Simulation summary

Q: What does PBE give for FeB-type manganese monoboride(001) (Pnma) (t_film = 8.2 Å)?
A: The D(E) averaged from about 0.2 eV below to about 0.2 eV above E_F is 0.652 states/eV per atom, the spin polarization near E_F is 30.71 % and the maximum spin magnetic moment on a single atom is 2.389 μB.

Q: What does LDA give for In3NAs2 (P3m1)?
A: The D(E) averaged from about 0.2 eV below to about 0.2 eV above E_F is 0.130 states/eV per atom.

Q: What does PBEsol give for ZrWAl6 (C2/m) (biaxially strained by +1% in the (001) plane (tetragonal {101}))?
A: The D(E) averaged from about 0.4 eV below to about 0.4 eV above E_F is 0.330 states/eV per atom.

Task: estimate the rigid-ion Morse (force field) result for BaSr2O3 (P-3m1).
Answer: average volume per atom 18.2 A^3/atom

Q: What does PBEsol give for SrPbO3 (Imma)?
A: The m_e* is 0.42 m0.

Q: What does r²SCAN give for MgCdTe2 (I-42d) (remark: doubtful: it includes the strain energy of another functional's geometry)?
A: The formation enthalpy is -0.81 eV atom⁻¹.

Task: estimate the PBEsol result for PdFe3(110) (Fm-3m) (t_film = 4.1 Å).
Answer: magnetic moment 2.28 Bohr magnetons per atom

Q: What does PBE give for the (11-20) surface of TiMoN2 (P-6m2) (4.3 Å film)?
A: The D(E) averaged from about 0.2 eV below to about 0.2 eV above E_F is 0.849 states/eV per atom.

Q: What does PBEsol give for Tl2NiSnTe4(100) (I-42m) (t_film = 8.4 Å)?
A: The mean nearest-neighbor separation is 2.735 Å, the geometric slab thickness excluding atomic radii is 7.063 Å and the shortest interatomic distance is 2.503 Å.

Task: estimate the SCAN result for a two-dimensional crystal of InGaSeTe (R3m) (2L) (remark: doubtful).
Answer: E_vac − E_VBM 4.88 eV

Task: estimate the PBE result for neutral antisite Na on the Pt sublattice (6-fold site) in NaPt2Se3 (P6_3mc) (supercell of 24 atoms) (remark: doubtful: the moment doesn't fit the electron count, so bands are partly filled on this k-mesh).
Answer: total magnetic moment per cell 0.773 μB and maximum spin magnetic moment on a single atom 0.123 μB

Q: What does PBE give for Ga4P2AsSb (R3m)?
A: The a-axis length is 4.061 Å and the lattice constant c is 39.89 Å.